First-principles data

Within r2SCAN, the (10-11) surface plane of BaReO3 (space group P63/mmc) (remark: may be polar) is found to have an E_surf of 1.23 J/m².